| Formula | Space group | Case | Theory | Remark | Density of states within about 0.4 eV of the Fermi level [states/eV per atom] |
|---|---|---|---|---|---|
| Cu$_{3}$Li | Fmmm, #69 | neutral Cu-site vacancy (V$_{Cu}$) (site 2 of 2), biaxial ε$_{∥}$ = -0.5% on (110), 32 atoms/cell | PBE | - | 0.323 |
| Mo$_{2}$Ta$_{2}$CN | I$\bar{4}$m2, #119 | Ti substitutional on Mo (Ti$_{Mo}$), on 1 of 10 sublattice sites | PBEsol | - | 0.508 |
| TaSiC2 | P3m1 | In substituting for Ta (site 2 of 4), 8.33% In | PBEsol | - | 0.236 |
| BiNaH$_{6}$ | R$\bar{3}$, #148 | at a (0001) biaxial strain of -1.5% | revPBE+D3(BJ) | doubtful: it relaxed to a cell whose proportions differ from the given one's by over 8% | 0.046 |